formula; space group; system; theory; remark; formation energy [eV/atom]
magnesium aluminum gallium selenide (MgAlGaSe4); P222, orthorhombic; SL with (m, n) = (1, 1); TM; doubtful: it includes the strain energy of another functional's geometry; -0.86
Ru4SiGe; Pmc21, orthorhombic; SL with (m, n) = (1, 1); DFT-HSE06; doubtful: it includes the strain energy of another functional's geometry; -0.35